Computed values

According to r2SCAN, Ni-site Cu in nickel monosilicide (NiSi) [Pnma, orthorhombic] (remark: not checked against measurements) has a ΔEf relative to the most stable Cu site (Ni-rich limit set by E_f = 0 for a native defect) of 1.64 eV, a ΔEf relative to the most stable Cu site (Si-rich limit set by E_f = 0 for a native defect) of 0.00 eV and a formation energy relative to the most stable Cu site, at the midpoint of the chemical potential range of 0.00 eV.